Computed values

[PBEsol] amorphous SiO2 slab bearing 4.1 OH per square nanometer of surface, band of the C-C stretch of CH3 bonded to C (mixed with the N-C stretch of CH2 bonded to C and N; the lower in wavenumber of 2 such; one mode per cell) at the reacting site before the step O-H* + (O)2Hf(NEtMe)2* → (O)3Hf(NEtMe)* + HNEtMe (earlier: Hf(NEtMe)4 binds at O-H and loses NEtMe as HNEtMe, then the grafted group loses NEtMe as HNEtMe to another O-H), cell area 1.5 nm² (remark: not checked against measurements; one small patch, and a learned potential made the glass): IIR per cell (E ⊥ surface) = 0.0 km/mol